First-principles data

At the PBE+U level, zinc oxide (Zn3O4) [No. 227] shows a density of states within about 0.4 eV of the Fermi level of 0.817 states/eV per atom.